Simulation summary

r2SCAN+rVV10 gives SF$_4$ on an a-SiO$_2$ surface with an OH density of 4.1 nm⁻² (coverage 0.69 per nm², intact) (remark: one small patch, and a learned potential made the glass; the surface is metastable, as it has a lower form) an O-H(surf)···F hydrogen bond length (shortest, H···F) of 1.79 Å and a largest adsorption-induced change in S-F bond length of 0.085 Å.